{"compound": "TaTiRu₂", "space_group": "No. 49", "system": "superlattice, 2/2 stacking", "method": "DFT-PBEsol", "mean atomic volume [A^3/atom]": 15}